Computed values

bare Ir(111), surface Ir atom (bonded to 9 Ir, and to N of the adsorbate; 0.1 Å above the adsorbate-free surface's top heavy atom; one of 3 alike) beside intact adsorbed NH, coverage 0.98 per nm² by r²SCAN ΔSCF on r²SCAN+rVV10 geometries → Ir 4f7/2 binding energy (referenced to the Fermi level, calibrated to one measured line) 60.60 eV, ΔBE(Ir 4f7/2) vs. the substrate peak -0.21 eV, initial-state component of the Ir 4f7/2 binding energy shift with respect to the substrate line -0.26 eV, Ir 4f7/2 core-level shift from the substrate line (final-state part only) 0.05 eV